First-principles data

TaC2 in P6/mmm by r2SCAN => ΔE_f 1.38 eV atom⁻¹
Y3RuGa3Ge2 in P-62m by HSE06 => ΔE_f -0.87 eV atom⁻¹
InGa3As3P in R3m by PBEsol => ΔE_f -0.29 eV atom⁻¹
Ga3In2P4Sb in R3m by r2SCAN => ΔE_f -0.34 eV atom⁻¹
Ca4O2TeSe in Amm2 by LDA (remark: doubtful: it includes the strain energy of another functional's geometry) => ΔE_f -2.45 eV atom⁻¹
Zn4NaAs3 in P4/mmm by HSE06 => ΔE_f -0.31 eV atom⁻¹
Cs3SF in Pm-3m by PBEsol => ΔE_f -1.62 eV atom⁻¹
tetragonal triuranium silicide by PBEsol+SOC => ΔE_f -0.25 eV atom⁻¹; vs lab value: formation enthalpy = -22 kcal/mol (298 K)
Mn2Ag5Sb in I4mm by HSE06 (remark: doubtful: it includes the strain energy of another functional's geometry) => ΔE_f 0.00 eV atom⁻¹
Li2IrIn in I4/mmm by RPA@r2SCAN => ΔE_f -0.19 eV atom⁻¹
AgSn2Se3 in Immm by MS0 (remark: doubtful: it includes the strain energy of another functional's geometry) => ΔE_f -0.27 eV atom⁻¹
Sn5AuNi4 in P4/mmm by BEEF-vdW (remark: doubtful: it includes the strain energy of another functional's geometry) => ΔE_f 0.04 eV atom⁻¹